Computed values

HfF4(-111), reaction Hf(C2H5)3* + F* + C2H6(g) → Hf(C2H5)4* + HF(g) at a top Hf atom (originally bonded to 6 F), 1.78 nm² cell; RPBE//r2SCAN+rVV10 (remark: not checked against measurements); energy of reaction for ligand uptake: 3.52 eV
amorphous-phase GaF3, reaction Ga(C2H5)2* + F* + C2H6(g) → Ga(C2H5)3* + HF(g) at a top Ga atom (originally bonded to 5 F), 1.39 nm² cell; HSE06-D3(BJ)//r2SCAN+rVV10 (remark: not checked against measurements; a state may be metastable; one site of one small amorphous model); energy of reaction for ligand uptake: 1.49 eV